Within DFT (r2SCAN), Ba$_{2}$FeO$_{4}$ (space group I4/mmm, #139) is found to have a computed band gap E$_{g}$ of 0.0 eV.
Lu$_{3}$Y$_{2}$Ge$_{3}$ (space group P6$_{3}$/mcm, #193) was studied in DFT (r2SCAN), where its magnetic moment equals 0.0 μ_B/atom.
ScRhV2O8 (space group C2/m) was studied in r2SCAN+U, where its shear modulus of elasticity equals 51 GPa and its elastic modulus (E) equals 129 GPa.
Ba$_{2}$SiS$_{4}$ (barium thiosilicate) (space group Pnma, #62) was studied in PBEsol, at the ground state's structure, where its estimated E$_{C}$ − E_5d(Ce³⁺) equals 1.12 eV.
Within r2SCAN+U, V2O5 (space group P41) is found to have a bulk modulus B of 23 GPa. Experiment gives V2O5 (Pmmn) a bulk modulus of 50 GPa.
HfFeAl (space group Imma, #74) was studied in r2SCAN, from the Fermi surface, where its mean free-carrier plasma frequency ω$_{pl}$ equals 3.90 eV.
Within r2SCAN+rVV10, ordered HgSe$_{0.25}$S$_{0.75}$ (space group Pmn2$_{1}$, #31) is found to have an E$_{form}$ of -0.2 eV/atom.
SrCoGe$_{3}$ (space group I4mm, #107) was studied in DFT (r2SCAN), where its shear modulus of elasticity equals 45 GPa and its elastic modulus (E) equals 115 GPa.
Mn$_{4}$O$_{7}$ (space group R$\bar{3}$, #148) was studied in r2SCAN+U, where its computed E$_{g}$^dir equals 2.02 eV.
Within DFT (r2SCAN), NdTaO$_{4}$ (neodymium tantalate) (space group I222, #23) is found to have an energy above the convex hull of competing phases of 98 meV per atom.
Cr$_{3}$C$_{14}$Te$_{6}$ (space group P$\bar{3}$, #147) was studied in DFT (r2SCAN), where its volume equals 18 Å³/atom.
Within r2SCAN+rVV10, against HSE06's band edges, a H interstitial in Zr$_{2}$O$_{2}$SeS (space group P4mm, #99) is found to have a donor transition level below the conduction band minimum of 0.10 eV, an acceptor ionisation energy (E$_{A}$ − E$_{V}$) of 1.37 eV, a distance of the deepest charge transition level from the closer band edge of 0.10 eV and a defect formation energy of interstitial hydrogen in the +1 charge state for E$_{F}$ at the top of the valence band of 1.27 eV.